## V2CuSn (space group P4mm, No. 99)
r²SCAN results
V/N: 15.3 Å³ per atom

## Li2CdGe (space group F-43m, No. 216), (111) surface plane
r2SCAN+D4 results
surface energy per unit area: 0.71 J/m2

## InTaN (space group Pmm2, No. 25)
r²SCAN results
V/N: 15.7 Å³ per atom

## Ga2IrO5 (space group C2/c, No. 15)
r²SCAN results
formation enthalpy: -1.58 eV/atom

## Ba2Cl3F13 (space group R-3, No. 148)
r²SCAN results
calculated density: 3.62 g/cm^3
cohesive energy (E_coh): 2.89 eV/atom

## cristobalite-type BAsO4
derived from diffusion Monte Carlo on cohesion (with LDA's fixed nodes) and from the RPA on formation and cohesion (on r2SCAN's orbitals) results
cohesive-energy deficit in the random-phase approximation (RPA): 0.33 eV/atom

## Cr5Sn (space group C2/m, No. 12)
r²SCAN results
modulus of elasticity in shear: 63 GPa
Young's modulus of elasticity: 153 GPa

## CuCdSi3As5 (space group Fdd2)
r2SCAN+rVV10 results
theoretical min. direct gap: 0.36 eV

## Fe2AlC (space group P63/mmc, No. 194)
r²SCAN results
calculated density: 5.95 g/cm^3
cohesive energy (E_coh): 5.09 eV/atom
DOS at EF: 0.314 per eV per atom

## SrCrCoPdP3 (space group P21/m, No. 11)
r²SCAN results
net spin moment: 0.00 μ_B/atom

## SrFe2As2 (space group I4/mmm)
r²SCAN results
calculated density: 5.80 g/cm^3
cohesive energy (E_coh): 4.02 eV/atom
DOS at EF: 0.083 per eV per atom
lab value: density = 6.098 g/cm³ (ThCr2Si2 type, single crystal, 250 K, single-crystal x-ray diffraction)

## Li5Fe3O8 (space group C222, No. 21)
r2SCAN+U results
compression modulus: 129 GPa

## ordered Hf0.25Ti0.75 (space group R-3m, No. 166), (0001) surface plane
r²SCAN results
surface energy per unit area: 1.90 J/m2

## Ca4ScAsS4 (space group P4/nmm)
r²SCAN results
calculated density: 3.01 g/cm^3
decomposition energy ΔEd (compound minus competing phases): 23 meV per atom
cohesive energy (E_coh): 4.97 eV/atom

## ScMoO3 (space group R3c, No. 161)
r2SCAN+U results
V/N: 11.9 Å³ per atom

## CsCl-type SrO, (221) surface plane
r²SCAN results
surface energy per unit area: 0.47 J/m2

## Ti2CrCoAs2 (space group P21/m, No. 11), (101) surface plane
r2SCAN+rVV10 results
surface energy per unit area: 1.98 J/m2

## HBO2 (space group Pca21, No. 29), (210) surface plane
r2SCAN+rVV10 results
surface energy per unit area: 0.45 J/m2

## Li2Fe2Ru2O9 (space group P3c1, No. 158)
r²SCAN results
calculated density: 5.34 g/cm^3
decomposition energy ΔEd (compound minus competing phases): 18 meV per atom
cohesive energy (E_coh): 4.91 eV/atom

## KNa2P (space group Fm-3m, No. 225)
LAK results
formation enthalpy: -0.41 eV/atom

## Mn2PdPt (space group Cmmm, No. 65)
r²SCAN results
V/N: 14.7 Å³ per atom

## MAB phase Mn2AlB2 (space group Cmmm)
r²SCAN results
calculated density: 5.49 g/cm^3
decomposition energy ΔEd (compound minus competing phases): -12 meV per atom
cohesive energy (E_coh): 4.88 eV/atom
DOS at EF: 0.36 per eV per atom

## K2TaTcO5F (space group Cmmm)
r²SCAN results
compression modulus: 163 GPa

## ordered Ta0.5Nb0.5O2 (space group Pc, No. 7)
r²SCAN results
formation enthalpy: -2.83 eV/atom